First-principles data

With HISS, we obtain for F on O's site in amorphous In-Ga oxide (In:Ga = 2:1) (at an O site originally bonded to Ga at 1.81 Å, In at 2.14 Å, In at 2.28 Å, Fermi level at the conduction band minimum, against ½F2 and ½O2) (remark: a learned potential made the glass; not checked against measurements; one site in one model) a formation energy (charge +1) of -1.22 eV and a formation energy (charge -1) of 1.01 eV.
With r²SCAN+rVV10//rev-vdW-DF2, we obtain for ZnBr_ads on tungsten (110) (remark: the same calculation in rev-vdW-DF2 missed its lab check; some starts fell apart, so it may be short-lived) a formation energy (against Zn(s), HBr(g) and H2(g)) of -2.16 eV.
Calculations on N on O's site in amorphous In-Zn oxide (In:Zn = 1:2) (at an O site originally bonded to Zn at 1.96 Å, Zn at 2.03 Å, In at 2.06 Å, In at 2.46 Å, Fermi level at the conduction band minimum, against ½N2 and ½O2) with HSE06 (relaxed in HSE06) (remark: a learned potential made the glass; not checked against measurements, and a related check on crystals missed; one site in one model) yield a formation energy (charge 0) of 4.55 eV and a formation energy (charge -1) of 3.86 eV.
Calculations on MoO2(CH3)Cl_ads on molybdenum (111) with RPBE//rev-vdW-DF2 (remark: the same calculation in rev-vdW-DF2 missed its lab check; some starts fell apart, so it may be short-lived) yield a formation energy (against Mo(s), CH4(g), HCl(g), H2O(g) and H2(g)) of -3.13 eV.
With r²SCAN+rVV10//rev-vdW-DF2, we obtain for cyclo[CH2CH2CH2CH2CH2CH] adsorbed on Al-terminated RuAl(100) (remark: the same calculation in rev-vdW-DF2 missed its lab check) a formation energy (against CH4(g) and H2(g)) of 4.33 eV.
Calculations on one added water molecule (whole or as two hydroxyls) in amorphous Ga-Zn oxide (Ga:Zn = 5:1) (at a site beside a void where it rests at charge 0 as two hydroxyls, with O bonded to Ga at 1.93 Å, Ga at 2.11 Å, Ga at 2.11 Å, and O bonded to Ga at 1.93 Å, Ga at 1.97 Å, Fermi level at the conduction band minimum, against water vapour) with HSE06 (relaxed in HSE06) (remark: a learned potential made the glass; not checked against measurements, and a related check on crystals missed; without dispersion; one site in one model) yield a formation energy (charge 0) of -0.49 eV.
Calculations on atomic Si adsorbed on Si-terminated HfSi(210) (axes b < c < a) with r²SCAN+rVV10//rev-vdW-DF2 (remark: the same calculation in rev-vdW-DF2 missed its lab check) yield a formation energy (against SiH4(g) and H2(g)) of 0.00 eV.
With RPBE//rev-vdW-DF2, we obtain for SiH3(ads) on C54-TiSi2(111) (Si-term., 7.3 Cl/nm² preadsorbed) (1.36 nm² of surface per periodic cell) (remark: the same calculation in rev-vdW-DF2 missed its lab check on clean surfaces; the surface itself rearranges; the layer rearranges into a lower form than its reference; an adsorbed state may be short-lived; the layer has a lower arrangement that the search missed; may include a further rebuilding of the surface) a formation energy (against SiH4(g) and H2(g)) of -0.05 eV and a change in adsorption energy from the clean surface (positive if weaker) of -0.07 eV.
Calculations on a peroxide center from intrinsic hole trapping (q = +2) in amorphous indium-gallium-zinc oxide with a metal atom ratio of 1:4:1 (within a few Å of an O site at E_V, initially d(O–Ga) = 1.82, 1.91 Å and d(O–In) = 2.10 Å, E_F = E_C, vs. defect-free film) with HSE (remark: a learned potential made the glass; not checked against measurements, and a related check on crystals missed; one site in one model; includes a lasting rearrangement of the glass) yield a formation energy (charge +2) of 3.91 eV.
Calculations on CH2CHC(O)CHCCHC_ads on nickel (111) with RPBE//rev-vdW-DF2 (remark: the same calculation in rev-vdW-DF2 missed its lab check) yield a formation energy (against CH4(g), H2O(g) and H2(g)) of 10.89 eV.
With DD-PBE0, we obtain for N on O's site in amorphous In-Ga-Zn oxide (In:Ga:Zn = 2:1:1) (at an O site originally bonded to Ga at 1.83 Å, Ga at 1.88 Å, In at 2.12 Å, Fermi level at the conduction band minimum, against ½N2 and ½O2) (remark: a learned potential made the glass; not checked against measurements, and a related check on crystals missed; one site in one model) a formation energy (charge +1) of 5.65 eV and a formation energy (charge -1) of 3.60 eV.
With r²SCAN+rVV10//rev-vdW-DF2, we obtain for Ti(CH3)Cp adsorbed on Si-terminated TiSi(210) (axes b < c < a) (remark: the same calculation in rev-vdW-DF2 missed its lab check) a formation energy (against Ti(s), CH4(g) and H2(g)) of 4.52 eV.